First-principles data

1. SrAs (Immm), neutral As vacancy defect (Vac_As), 32-atom host supercell: r²SCAN (remark: doubtful) net spin moment of the cell 0.500 μB, largest spin moment on one atom 0.066 μB
2. Al₃Ga₂As₅ (C2), neutral Al vacancy defect (Vac_Al) (site 2 of 2), 40-atom host supercell: PBEsol (remark: doubtful: the moment doesn't fit the electron count, so bands are partly filled on this k-mesh) net spin moment of the cell 0.732 μB, largest spin moment on one atom 0.061 μB